Calculated properties

At the DFT-r2SCAN level, HfNbB4 (space group Immm) shows a formation energy of -0.92 eV per atom.
At the r²SCAN+rVV10 level, C6H7Br4NTi (space group P21/c) shows a formation energy of -0.41 eV per atom.
At the DFT-r2SCAN level, AlIr2Ni2Ti2Zn (space group P-4m2) shows a formation energy of -0.73 eV per atom.
According to DFT-r2SCAN, C3Fe2La2 (space group C2/m) has a formation energy of -0.11 eV per atom.
According to DFT-r2SCAN, BCa2Rh6 (space group Fm-3m) has a formation energy of -0.37 eV per atom.
At the DFT-r2SCAN level, CdPd2Sc (space group Fm-3m) shows a formation energy of -0.75 eV per atom.
According to DFT-r2SCAN, Ga3Ni5Sn2 (space group Cmcm) has a formation energy of -0.30 eV per atom.
At the DFT-r2SCAN level, Y3SiSe2 (space group Immm) shows a formation energy of -1.75 eV per atom.